Calculated properties

Task: estimate the r2SCAN+U+rVV10 result for NiRe2O8·4H2O in P-1.
Answer: second-order elastic constant C24 4.5 GPa, second-order elastic constant C25 -0.9 GPa, second-order elastic constant C26 -10.5 GPa, second-order elastic constant C34 -5.6 GPa, second-order elastic constant C35 2.7 GPa and second-order elastic constant C36 -10.3 GPa

Task: estimate the r2SCAN+rVV10 result for PuBr2F in P6_3/mmc.
Answer: magnitude of the Pu spin magnetic moment with spin-orbit coupling 4.29 μ_B and net spin magnetic moment including spin–orbit interaction 4.84 μB per formula unit

Q: What does r²SCAN give for Sc4P3S in Pm-3m?
A: The electric field gradient (EFG) V_zz at phosphorus nuclei is -0.37 ×10²¹ V/m², the EFG asymmetry (P) is 0.00 and the electric field gradient (EFG) V_zz at sulfur nuclei is 0.00 ×10²¹ V/m².

Task: estimate the r2SCAN+rVV10 shifted to the HSE06 gap result for Bi2AcNa3Se6 in C2/m.
Answer: threshold energy for direct absorption of 1 per micrometer 2.87 eV, computed onset–gap separation (E_onset − E_gap) 0.22 eV, threshold energy for direct absorption of 10 per micrometer 3.06 eV, α_direct at λ = 589 nm 0.00 per μm and photovoltaic efficiency limit of a 0.5 μm film from direct optical transitions 5.8 %

Q: What does r²SCAN give for Y2MnAlC in P4/mmm?
A: The bare conduction-electron plasma energy E_p is 3.06 eV, the minimum unscreened ħω_p over polarizations is 2.60 eV, the energy of the lowest plasmon mode is 14.17 eV, the solar absorptance α_s (opaque) is 49 %, the visible light transmittance of a 10 nm film is 24 % and the width of the hyperbolic frequency range is 0.00 eV.

Task: estimate the r²SCAN result for CuPt3La2Sb4 in P-4m2.
Answer: bare conduction-electron plasma energy E_p 3.43 eV, minimum unscreened ħω_p over polarizations 2.53 eV, energy of the lowest plasmon mode 14.46 eV, solar absorptance α_s (opaque) 45 %, visible light transmittance of a 10 nm film 23 % and width of the hyperbolic frequency range 0.00 eV

Task: estimate the r²SCAN result for GaMgSrBa in F-43m.
Answer: bulk modulus B 23 GPa

Q: What does r2SCAN shifted to the HSE06 gap give for Ca(OH)At in C2/m?
A: The refractive index (589 nm, 9° from c) is 2.02, the refractive index along the b axis at 589 nm is 2.04 and the refractive index at 589 nm for light polarized almost perpendicular to the bc plane is 2.06.

Q: What does r²SCAN give for HfAuZn in P-6m2?
A: The mean net atomic charge of Hf from Bader analysis is 1.53 e, the mean net atomic charge of Au from Bader analysis is -1.37 e and the mean net atomic charge of Zn from Bader analysis is -0.16 e.

Task: estimate the r²SCAN result for stannite-type copper cobalt tin selenide.
Answer: site-averaged Co spin moment (incl. induced contributions) 2.89 μ_B

Task: estimate the r²SCAN result for Y2SiSe in I41/amd.
Answer: ε_1 at 633 nm 4.5 and imaginary dielectric function ε_2(633 nm) 8.9

Task: estimate the r²SCAN result for RhFeTi2 in P4/mmm.
Answer: ε_2 at 0.5 eV excluding the intraband (Drude) term 43, ε_2 at 0.75 eV excluding the intraband (Drude) term 35, ε_2 at 1 eV excluding the intraband (Drude) term 30, ε_2 at 1.25 eV excluding the intraband (Drude) term 29, ε_2 at 1.5 eV excluding the intraband (Drude) term 29 and ε_2 at 2 eV excluding the intraband (Drude) term 23

Task: estimate the HSE result for CrHg3Se2F6 in P-3m1.
Answer: computed band-gap energy 2.97 eV

Q: What does r²SCAN give for Sr3InAlSn2 in Imm2?
A: The bare conduction-electron plasma energy E_p is 2.35 eV, the minimum unscreened ħω_p over polarizations is 1.00 eV, the energy of the lowest plasmon mode is 0.64 eV, the onset of interband transitions is 0.62 eV, the optical transparency window width ΔE above the plasmon is 0.00 eV and the solar absorptance α_s (opaque) is 57 %.

Q: What does r2SCAN+U give for WBaF7 in P2_1/m?
A: The avg. Bader vol. (Ba) is 23.5 Å³, the avg. Bader vol. (W) is 9.4 Å³ and the avg. Bader vol. (F) is 13.8 Å³.

Q: What does r²SCAN give for Os2U in P6_3/mmc?
A: The ρλ product along the least favorable axis is 21.7 ×10⁻¹⁶ Ω m² and the spin polarisation of the current is -17 %.